First-principles data

## TiVCN in R3m, at 5 GPa
r²SCAN+rVV10 results
density of states within about 0.2 eV of the Fermi level: 0.400 states/eV per atom
mean Fermi velocity: 4.483 10⁵ m/s